First-principles data

1. c-silicon, pair made of an interstitial Cl atom and a C substitutional, net spin 0 μB at charge +1 and 1 μB at charge 0: DD-r2SCAN (remark: such values missed their lab check) vertical photoionization energy for electron emission from charge state 0 0.52 eV, E_em for hole capture at q = 0 (vertical, if radiative) 0.63 eV
2. rutile titania (P4_2/mnm), substitutional Tc impurity at the Ti site, net spin 3 μB at charge 0 and 2 μB at charge -1: HISS (remark: a lower electronic state was found; depends on the cell's size; such values missed their lab check) vertical photoionization energy for electron emission from charge state -1 1.59 eV
3. ordered Hf0.5Zr0.5O2 (Pc), pair made of an O vacancy defect and a substitutional La impurity at the Zr site, on the O site with 1 Hf + 2 Zr neighbours at a mean 2.11 Å, net spin 1 μB at charge +2 and 0 μB at charge +1: r2SCAN meta-GGA (remark: one charge would lose its carrier to a band; the host also self-traps holes; such energies were too low in their lab check) vertical absorption energy for exciting a valence band electron to the defect at charge +2 0.92 eV
4. monoclinic gallia, pair made of an O vacancy defect and a substitutional Ca impurity at the Ga site, on the O site with 3 Ga neighbours at a mean 1.91 Å and the Ga site with 6 O neighbours at a mean 2.00 Å, net spin 0 μB at charge +1 and 1 μB at charge 0: r2SCAN meta-GGA (remark: one charge is never the lowest (negative U); such energies were too low in their lab check) vertical photoionization energy for electron emission from charge state 0 2.39 eV